| Formula | Space group | System | Theory | Remark | Formation energy with the Fermi level at midgap [eV] | Thermodynamically stable charge state at E$_{F}$ = E$_{VBM}$ + E$_{g}$/2 [e] | ΔE$_{f}$(q = 0) with the Fermi energy at the VBM [eV] | ΔE$_{f}$(q = -2) with the Fermi energy at the VBM [eV] |
|---|---|---|---|---|---|---|---|---|
| 4H-SiC | P63mc | interstitial O, with the pure elements as reservoirs | HSE | a lower state may be missing; not checked against measurements | 1.22 | 0.00 | 1.22 | 6.14 |